r2SCAN run on Ba3Zn6Si4TeO20 (C2/m) finished: K0 = 110 GPa
r2SCAN run on NiSr3C4 (C2/m, #12) finished: K0 = 57 GPa